Computed values

| compound | space group | case | method | remark | result |
|---|---|---|---|---|---|
| monoclinic Pd5Al6 (010) | C2/m, #12 | 12.6 Å thick film | DFT-r2SCAN | - | surface energy σ 1.35 J m⁻² |
| tetragonal Sc5Cu4Al | P4/mmm, #123 | - | PET-MAD-S 1.6 (machine-learned potential) | - | ΔH_f -0.34 eV atom⁻¹ |
| orthorhombic Hf18BiSi11 | Amm2, #38 | - | r2SCAN+SOC | - | density of states N(E) averaged over approximately E_F ± 0.4 eV 0.590 states/eV per atom |
| monoclinic SrZnF4 | C2/c, #15 | Lu at the Sr position, 1 in every 4 substituted | DFT (LDA) | doubtful: it includes the strain energy of another functional's geometry | substitution energy E_sub 0.93 eV |
| tetragonal IrNiO4 (110) | I41md, #109 | 4.4 Å thick film | SevenNet-l3i5 (machine-learned potential) | - | surface energy σ 0.94 J m⁻² |
| tetragonal SrRh2SiAs | I4mm, #107 | neutral interstitial H, 25-atom supercell | DFT-r2SCAN | - | density of states N(E) averaged over approximately E_F ± 0.4 eV 0.505 states/eV per atom |
| rhombohedral InVCGe | R3m, #160 | two-dimensional (2D) nanosheet, 4 ML | rev-vdW-DF2 | - | average nearest-neighbor distance ⟨d_NN⟩ 2.319 Å; thickness between the outermost atoms 29.59 Å; average spacing between neighboring layers 8.214 Å |
| orthorhombic trinickel phosphide | Cmcm, #63 | - | HISS | - | density of states N(E) averaged over approximately E_F ± 0.2 eV 0.267 states/eV per atom |
| hexagonal Pt2Sn3 | P63/mmc, #194 | Ga at the Sn position (10-fold site), 16.7% Ga substitution | DFT (LDA) | - | density of states N(E) averaged over approximately E_F ± 0.4 eV 0.326 states/eV per atom |
| trigonal TeP2O6F2 | P-3, #147 | two-dimensional (2D) nanosheet, 2 ML | N12-SX | - | ionization energy 8.22 eV |
| cubic NaCrF6 (001) | Fm-3m, #225 | 8.1 Å thick film | DFT-HSE06 | - | calculated band-gap energy 2.89 eV |
| monoclinic NaO2Cl (100) | C2/c, #15 | 8.7 Å thick film | DFT-HSE06 | - | calculated direct gap E_g,dir 4.636 eV |
| HgZn2O3 | Fdd2 | (010) surface, 5.1 Å film | optB88-vdW | doubtful: it includes the strain energy of another functional's geometry | surface energy σ 1.21 J m⁻² |
| triclinic In4Ga3Te6Se | P-1, #2 | neutral Te antisite on the Ga site (site 1 of 2), 28-atom supercell | DFT-r2SCAN | - | mean outward NN displacement Δr around the defect 0.132 Å; max. displacement of host atoms 0.153 Å |
| trigonal CoTeS | P3m1, #156 | - | DFT-r2SCAN | - | density of states N(E) averaged over approximately E_F ± 0.2 eV 0.466 states/eV per atom; mean carrier speed at the Fermi energy 5.237 10⁵ m/s |
| TiNb2Zn6 | P6/mmm | (10-10) surface, 18.9 Å film | DFT-r2SCAN | - | surface energy σ 1.83 J m⁻² |